Compound; Symmetry; Case; Functional; Remark; Result; measured
SnSSe; P-3m1; -; r²SCAN+D3(BJ); doubtful; c 12.16 Å; c = 6.05 Å (CdI2 type (C6))
Cr2FeCoO6; R3; -1% equibiaxial strain in (11-20); DFT (PBEsol); -; "c 13.32 Å; ρ 5.668 g/cc; average nearest-neighbour interatomic distance 1.910 Å; shortest Co–X distance (X in the first shell) 1.925 Å; maximum distance from Co to its first-shell neighbors 1.980 Å; lattice strain perpendicular to the (11-20) planes 0.935 %"; -